First-principles data

Formula, Symmetry, Case, Theory, Result
monoclinic Ca₅Ga₂, #15, -, r²SCAN, largest atom-resolved magnetic moment 0.13 Bohr magnetons; magnetization 0.00 T; absolute spin polarisation at the Fermi level 96 %; FM stabilisation energy against the most favourable competing order 16 meV per magnetic atom
hexagonal InGaO₃, -, -, r²SCAN, density ρ 6.69 g/cm³; formation energy ΔEcp relative to the most competing phases -2 meV atom⁻¹; cohesive energy per atom 4.69 eV per atom
ScTi5N3, Pmn21, (111) surface, r²SCAN, surface energy 2.5 J/m2
BaC2O2N2, R-3c, -, r²SCAN, density ρ 3.73 g/cm³; formation energy ΔEcp relative to the most competing phases -17 meV atom⁻¹; cohesive energy per atom 6.01 eV per atom